r²SCAN+SOC predicts that Zr$_{5}$MoN$_{6}$ in P$\bar{6}$m2 has a calculated band gap of 0.00 eV.
In experiments on BeS (F-43m) at ambient pressure, the band gap is 5.5 eV. HSE06 predicts that wurtzite beryllium sulfide (at 4.5 GPa) has a calculated band gap of 4.51 eV.